non-crystalline In–Ga–Zn oxide with [In]:[Ga]:[Zn] = 1:3:2, O atom (bonded to 2 Ga and 1 Zn; 3.15 Å from the defect) at an O vacancy holding one H (charge +1; as H on metal; the missing O was bonded to 1 In, 1 Ga and 1 Zn; nearest metals Zn at 1.8 Å, In at 2.2 Å, Ga at 2.7 Å, Zn at 3.3 Å and Zn at 3.7 Å) / HSE06 on r2SCAN geometries (remark: such values missed their lab check; a learned potential made the glass) / C_Q(¹⁷O): 5.75 MHz